Substitutional Ta on the La site (3-fold site) in B2CLa in R-3m (1-in-6 replacement) was studied in SevenNet-l3i5 (machine-learned potential), where its energy of substitution equals 1.67 eV.
Within r2SCAN, substitutional Ti on the Nb site in C3Mo2NbW3 in P3m1 (1-in-4 replacement) is found to have an energy of substitution of -0.72 eV.
Within HSE06, substitutional Cd on the Al site in AlBiO3 in P4mm (1-in-8 replacement) (remark: doubtful: it includes the strain energy of another functional's geometry) is found to have an energy of substitution of 7.52 eV.
Al substituting for In (site 1 of 3) in ScIn3GaN5 in R3m (1 in 9) was studied in HSE06 (remark: doubtful: it includes the strain energy of another functional's geometry), where its energy of substitution equals -3.02 eV.
Within r2SCAN, substitutional Cd on the Ag site (4-fold site) in Ag3Ba2PdSb4 in P-4m2 (1-in-12 replacement) is found to have an energy of substitution of -0.15 eV.
Within PBEsol, substitutional Sb on the Te site (next to 1 Ag and 2 In) in AgIn5Te8 in P-42m (1-in-16 replacement) is found to have an energy of substitution of 0.93 eV.
Within r2SCAN, substitutional Zr on the Mg site in antifluorite dimagnesium germanide (1-in-16 replacement) (remark: doubtful) is found to have an energy of substitution of 0.71 eV.
Substitutional Mg on the Ti site in Hf2ScTiZr4 in P4/mmm (1-in-4 replacement) was studied in r2SCAN, where its energy of substitution equals -0.17 eV.
Sb substituting for Sn in Na2ZnSn2S6 in Fdd2 (1 in 8) was studied in HSE06 (remark: doubtful: it includes the strain energy of another functional's geometry), where its energy of substitution equals 1.63 eV.
Within r2SCAN, Rh substituting for Ir in Ca2IrInN in P4/mmm (1 in 6) is found to have an energy of substitution of 0.11 eV.
Within AM05, substitutional Cd on the Zn site in CaF5Zn in C2/c (1-in-4 replacement) (remark: doubtful: it includes the strain energy of another functional's geometry) is found to have an energy of substitution of 0.65 eV.
Substitutional Au on the Pd site in Al3BaPd2 in Cmcm (1-in-8 replacement) was studied in PET-MAD-S 1.6 (machine-learned potential), where its energy of substitution equals 0.44 eV.